According to HISS, the neutral V$_{\mathrm{Ru}}$ defect in RuIr$_3$Co$_3$ (P6$_3$/m) (supercell of 28 atoms) has an electronic DOS in a window of about ±0.4 eV centered on the Fermi energy of 0.315 states/eV per atom, a spin polarization ratio near the Fermi energy of 29.90 % and a maximum spin magnetic moment on a single atom of 2.362 μ_B.

According to r2SCAN, Y$_2$NiAl$_8$ (P4/mmm) has an electronic DOS in a window of about ±0.4 eV centered on the Fermi energy of 0.289 states/eV per atom.